DFT results

Formula & Case & Functional & Shortest La–Si separation, defect charge +5 [Å] & off-center displacement of La (charge state +5) [Å] & Shortest La–Si separation, defect charge +3 [Å] & off-center displacement of La (charge state +3) [Å] & Shortest La–Si separation, defect charge +2 [Å] & off-center displacement of La (charge state +2) [Å] \\
\hline
4H-carborundum & La dopant on a C site, lattice site of multiplicity 2 and Wyckoff letter b, bonded to 4 Si, bond lengths averaging 1.88 Å & DD-RSH-CAM & 2.57 & 0.48 & 2.48 & 0.94 & 2.60 & 0.67 \\